HgMgS2 [No. 115]
functional: MACE-MPA-0 (machine-learned potential)
bulk elastic modulus: 52 GPa

Ni4Y3Ge6 [No. 11]
functional: DFT (PBE)
formation energy from the elements: -0.70 eV atom⁻¹